Hf in siliceous ferrierite with 2 Ge atoms was studied in PBE-D3, where its H2O binding energy (BE) equals 87.3 kJ mol⁻¹, its ρ equals 2.10 g/cc and its pore limiting diameter equals 4.3 Å. Within r²SCAN-D4, CHA-type SiGeO4 with 10 CH2 bridges is found to have a H2O binding energy (BE) of 48.9 kJ mol⁻¹ and a ρ of 2.04 g/cc.